Simulation summary

We ran DFT (LDA) on monoclinic (P21/c) HfO2 with Zr on 75% of the cation sites (stress-free, one quasi-random Zr24Hf8O64 cell) and found that its shortest pseudocubic lattice parameter is 5.076 Å, its intermediate-length cell edge in the pseudocubic setting is 5.171 Å and its maximum pseudocubic lattice parameter is 5.234 Å.
When V_{Zr} in monoclinic zirconium oxide (#14) (charge -3, spin 1/2, about C1 symmetry, nucleus: Zr with 7 O at 2.06 to 2.28 Å, 4.08 Å from the atom with the most spin) is calculated with DFT-HSE06 (remark: this charge is never the stable one), the quadrupolar coupling constant of ⁹¹Zr is -22.4 MHz, the η_Q is 0.40, the local spin population from Voronoi analysis is 0.007 electrons, the N_s↑ − N_s↓ in the atom's PAW sphere is 0.002 electrons, the p-projected spin magnetization within the atom's PAW sphere is 0.001 electrons and the d-orbital spin population in the atom's PAW sphere is 0.003 electrons.
We ran DLPNO-CCSD(T)/CBS//B3LYP-D4 plus ωB97M-V/SMD solvation on the aqueous reaction NH3 + GeH2(SiH3)2 → GeH2(NH2)(SiH3) + SiH4 (undissociated molecules at 1 mol/L in pure water, no explicit solvent) (remark: checked against only a few measurements) and found that its Gibbs free energy of reaction at 25 °C is 28.9 kJ mol⁻¹.
We ran r²SCAN with a full core hole on an O atom (of a hydroxyl; neighbours Zn at 2.00 Å (which has 4 O), In at 2.16 Å (5 O), In at 2.60 Å (6 O); H at 0.977 Å; 0.98 Å from the defect) at interstitial H (charge +1; as a hydroxyl; nearest metals Zn at 2.3 Å, In at 2.5 Å, Zn at 2.8 Å, In at 2.9 Å and Zn at 3.1 Å) in amorphous InGaZnO4 (cooled at 270 K/ps) (1 eV broadening, energy scale calibrated to ZnO's measured peak) (remark: not checked against measurements; a learned potential made the glass) and found that its X-ray absorption cross-section σ at O K-edge peak 1 of 2 is 1.43 Mb and its O K-edge absorption cross section at the 2nd of 2 peaks is 0.91 Mb.